Calculated properties

a-InGaZnO₄ at a low density of 4.75 g/cm³, Ga atom (neighbours O at 1.78, 1.88, 1.89 and 1.92 Å; nearest metal Ga at 2.97 Å; 2.87 Å from the defect) at interstitial H (charge +1; as a hydroxyl; nearest metals Ga at 2.3 Å, Ga at 2.6 Å, In at 2.7 Å, Ga at 2.9 Å and Ga at 3.1 Å) by HSE06 ΔSCF on r2SCAN geometries (remark: not checked against measurements; a learned potential made the glass; includes a lasting rearrangement of the glass; without the cell's charged background, about 0.2 eV higher per unit of positive charge) => ΔE_B(Ga 2p) with respect to the pristine-film Ga average 0.30 eV